Calculated properties

MgZrF6 (#225) / HSE06 / theoretical min. direct gap 9.15 eV / theoretical band-gap energy (incl. SOC) 9.11 eV
AlCrSbO6 (#102) / HSE06 / theoretical min. direct gap 2.25 eV